Computed values

Crystal	Symmetry	Functional	Result
GdAs	Fm-3m	AM05	net magnetic moment μ 3.49 μ_B/atom
strontium metagermanate	Pm$\bar{3}$m, #221	AM05	second-order elastic constant C$_{33}$ 305 GPa; second-order elastic constant C$_{44}$ 149 GPa; second-order elastic constant C$_{66}$ 149 GPa